We ran r2SCAN+D3(BJ) on CsRb2NbSe3Te [Cm] (remark: doubtful: the cell and its end members may not have kept one structure) and found that its mixing enthalpy with respect to R3m Rb3NbSe3Te and R3m Cs3NbSe3Te is -0.011 meV atom⁻¹.